PBE predicts that BPt2 (P63/mmc) has a theoretical bandgap of 0.0 eV.